First-principles data

HfNi5 [F-43m] was studied in r2SCAN, where its density of electronic states g(E) within roughly 0.4 eV on either side of the Fermi level equals 0.908 states/eV per atom, its spin polarisation in the vicinity of the Fermi level equals -43.98 %, its modulus of rigidity (Hill average) equals 101.7 GPa, its Young's modulus (Voigt–Reuss–Hill average) equals 261.7 GPa, its C11 equals 325.1 GPa and its C12 equals 144.3 GPa.
A neutral vacant Te site (next to 3 Mo) in WMoSe2Te2 [Pmm2, orthorhombic] (24-atom supercell, referenced to the pure elements) was studied in LDA (remark: doubtful: it includes the strain energy of another functional's geometry), where its defect formation energy equals 3.13 eV.
Within WC, a SnPtGe(110) slab [F-43m, cubic] (6.6 Å slab) (remark: doubtful) is found to have a density of electronic states g(E) within roughly 0.2 eV on either side of the Fermi level of 0.530 states/eV per atom.
Within PET-OMAD-S (machine-learned potential), Nb5Ru6Pt [Immm] is found to have a V/N of 15.3 Å3/atom.
Within SOGGA, the neutral Zr self-interstitial in ordered Hf0.5Zr1.5N [P-3m1, trigonal] (36-atom supercell, referenced to the pure elements) (remark: doubtful: it includes the strain energy of another functional's geometry) is found to have a defect formation energy of 5.15 eV.
Within PET-MAD-S 1.6 (machine-learned potential), In replacing Ge (site 1 of 3) in La2Cu3GaGe4 [P-4m2, tetragonal] (1-in-16 replacement) is found to have an energy of substitution of 0.21 eV.
Within HSE06, Cd2SnGeAs4 [C2, monoclinic] is found to have a calculated E_g of 0.37 eV.
Within HSE03, a neutral Pt antisite on the Pd site in Pt2PdAl [P4/mbm, tetragonal] (calculated in a cell of 32 atoms) is found to have a density of electronic states g(E) within roughly 0.4 eV on either side of the Fermi level of 0.494 states/eV per atom.
Within r2SCAN, a neutral vacant Cr site in CrPt6Au [P4/mmm, tetragonal] (calculated in a cell of 32 atoms) is found to have a density of electronic states g(E) within roughly 0.4 eV on either side of the Fermi level of 1.019 states/eV per atom, a spin polarisation in the vicinity of the Fermi level of 18.94 % and a highest spin magnetic moment among all atomic sites of 2.957 Bohr magnetons.
Within MACE-MPA-0 (machine-learned potential), Ni3In2 [P6_3/mmc, hexagonal] is found to have a minimum optical phonon frequency ω_min at the Γ point (imaginary modes negative) of 45.59 1/cm.
Within r2SCAN, a substitutional vanadium impurity in ruthenium (Ru) (2.78% V doping) is found to have a cell length a of 2.702 Å, a unit cell dimension c of 4.264 Å, an average distance from the dopant site to its 12 nearest neighbors of 2.667 Å and a volumetric strain based on volume per atom of -0.071 %.
a TaNb2Mo3(110) slab [P4/mmm, tetragonal] (6.8 Å slab) was studied in LDA, where its E_vac − E_F equals 4.47 eV.
Within HSE06, Zn4Al3 [P6_3/m, hexagonal] (remark: doubtful: it includes the strain energy of another functional's geometry) is found to have a heat of formation of 0.09 eV atom⁻¹.
Within TASK, ScHf2Co4Si4 [C2/m, monoclinic] is found to have a density of electronic states g(E) within roughly 0.4 eV on either side of the Fermi level of 0.560 states/eV per atom.
Ga replacing In (10-fold site) in Ba4SrIn6 [P-6m2, hexagonal] (1-in-18 replacement) was studied in HSE06, where its density of electronic states g(E) within roughly 0.4 eV on either side of the Fermi level equals 0.586 states/eV per atom.
Within LDA, Cl replacing Se (6-fold site) in Sb2SeTe2 [P-1, triclinic] (1-in-6 replacement) is found to have an energy of substitution of -0.47 eV.
Within r2SCAN, Ge replacing In (site 2 of 3) in Ag3CuIn4Te8 [P-4, tetragonal] (1-in-8 replacement) is found to have an energy of substitution of 1.62 eV.
Co substituting for Cu (next to 8 Al and 4 Pt) in Pt3Cu2Al3 [P4mm] (1 in 8) was studied in r2SCAN, where its cell length a equals 3.925 Å, its unit cell dimension c equals 7.346 Å, its average distance from the dopant site to its 12 nearest neighbors equals 2.694 Å and its volumetric strain based on volume per atom equals -0.952 %.
Within PBEsol, an AlB2PAs2(100) slab [Imm2, orthorhombic] (3.5 Å slab) is found to have an electron affinity of 4.12 eV.
Ti4InSbN2 [P-6m2, hexagonal] was studied in PBEsol, where its density of electronic states g(E) within roughly 0.2 eV on either side of the Fermi level equals 0.679 states/eV per atom, its modulus of rigidity (Hill average) equals 69.17 GPa, its Young's modulus (Voigt–Reuss–Hill average) equals 179.8 GPa, its C11 equals 225.2 GPa, its C12 equals 129.0 GPa and its C13 equals 96.08 GPa.
an YAgAl(10-10) slab [P-62m, hexagonal] (12.4 Å slab) was studied in WC, where its calculated E_g equals 0.00 eV.
The (010) surface of CsCl2 [C2/m] (4.7 Å film) was studied in HSE06, where its calculated direct gap E_g,dir equals 3.507 eV.
Sc4CoAl3 [P4/mmm, tetragonal] was studied in PBEsol, where its density of electronic states g(E) within roughly 0.4 eV on either side of the Fermi level equals 0.520 states/eV per atom, its spin polarisation in the vicinity of the Fermi level equals 3.85 % and its highest spin magnetic moment among all atomic sites equals 0.823 Bohr magnetons.
Within r2SCAN, ZrSnS2Te2 [P3m1, trigonal] is found to have a density of electronic states g(E) within roughly 0.4 eV on either side of the Fermi level of 0.313 states/eV per atom.